First-principles data

ZnMgTe$_2$ (space group P3m1), ε$_{biax}$ = +1.6% in the (0001) plane; PBEsol (remark: doubtful); low-frequency dielectric constant: 10.1